Simulation summary

* monoclinic Lu2GeSiO7 (Pm, #6): DFT (r2SCAN) (remark: doubtful: it includes the strain energy of another functional's geometry) formation enthalpy -3.22 eV atom⁻¹
* CsRbPdBr5F (Imm2): DFT (LDA) (remark: doubtful: it includes the strain energy of another functional's geometry) formation enthalpy -1.43 eV atom⁻¹
* trigonal Mo2S3Te (P3m1, #156): PBE+D3(BJ) formation enthalpy -0.78 eV atom⁻¹
* WMoIrO9 (P4mm): DFT (LDA) (remark: doubtful: it includes the strain energy of another functional's geometry) formation enthalpy -1.83 eV atom⁻¹
* SrNiSi2O6 (C2/c): PBE+U formation enthalpy -2.94 eV atom⁻¹
* orthorhombic SnTaS2Te2 (Imm2, #44): DFT (PBEsol) formation enthalpy -0.45 eV atom⁻¹
* orthorhombic intermetallic NiSn4 (Ccce, #68): DFT (PBE) (remark: doubtful: it includes the strain energy of another functional's geometry) formation enthalpy -0.08 eV atom⁻¹
* tetragonal TiWMo2Si8 (titanium tungsten molybdenum silicide) (I-4m2, #119): DFT (PBE) formation enthalpy -0.43 eV atom⁻¹
* tetragonal intermetallic La2RhZn (P4/mmm, #123): SCAN (remark: doubtful: it includes the strain energy of another functional's geometry) formation enthalpy -0.53 eV atom⁻¹
* hexagonal TiV3S4Se4 (P-6m2, #187): PBE+D3(BJ) formation enthalpy -0.91 eV atom⁻¹
* hexagonal ReSTe (P-6m2, #187): DFT (PBE) (remark: doubtful: it includes the strain energy of another functional's geometry) formation enthalpy 0.07 eV atom⁻¹
* trigonal Mg2ZnO3 (magnesium zinc oxide) (P-3m1, #164): DFT (PBEsol) formation enthalpy -2.35 eV atom⁻¹